Calculated properties

[DFT-PBE] HfMoWTiO8 (Pmmm), ε_biax = -2% in the (100) plane: longest Mo–neighbour distance in the first coordination sphere = 2.043 Å, ε_zz (z normal to the (100) plane) = 2.953 %
[DFT-PBE] RbKCl2 (P4/mmm), +1.5% uniaxial strain along [100]: energy difference ΔE with respect to the unstrained lattice = 0.432 meV per atom, uniaxial stress (+ tensile, − compressive) = 0.263 GPa
[DFT-PBE] LiRhPtBi (F-43m): ΔH_f = -0.2 eV/atom
[DFT (LDA)] AgTl (P4/mmm), using the AgCd cell parameters: K_0 = 163 GPa